First-principles data

| formula | symmetry | case | experiment | functional | remark | surface energy σ [J/m2] |
|---|---|---|---|---|---|---|
| Ta3V2C5 | I4/mmm | (110) surface, 8.7 Å film | - | HSE | doubtful: it includes the strain energy of another functional's geometry | 1.48 |
| theta-aluminum(III) oxide | - | (100) facet, 11.5 Å slab | Al2O3 (phase not stated): mean surface energy 0.905 J/m² (face) | LDA | - | 0.93 |
| ordered PbS0.5Te0.5 | R3m, no. 160 | (11-20) facet, 12.8 Å slab | - | MACE-MPA-0 (machine-learned potential) | - | 0.19 |
| Mg5Pd4Ni | P4/mmm, no. 123 | (110) facet, 8.5 Å slab | - | r²SCAN | - | 1.28 |
| Pt6AuCu5 | Immm | (010) surface, 10.9 Å film | - | EAM (force field) | - | 2.61 |
| Hf2NbAl | Cmcm | (010) surface, 9.9 Å film | - | HSEsol | doubtful: it includes the strain energy of another functional's geometry | 2.37 |
| MgPdF4 | Cmmm, no. 65 | (010) facet, 6.7 Å slab | - | SevenNet-l3i5 (machine-learned potential) | - | 0.28 |
| Hf2Zr2TiN5 | I4mm, no. 107 | (110) facet, 9.0 Å slab | - | HSE | doubtful: it includes the strain energy of another functional's geometry | 1.52 |
| RaSrCdSb2 | Cmc2_1, no. 36 | (110) facet, 9.4 Å slab | - | HSE | - | 0.66 |
| Ag5In2Sn2 | P-1, no. 2 | (010) facet, 5.1 Å slab | - | r²SCAN | - | 0.55 |
| CrIr3 | Pm-3m | (311) surface, 3.4 Å film | - | PET-OMat-S (machine-learned potential) | - | 2.89 |
| IrF4 | Fdd2 | (100) surface, 9.4 Å film | - | HSE | doubtful: it includes the strain energy of another functional's geometry | 0.67 |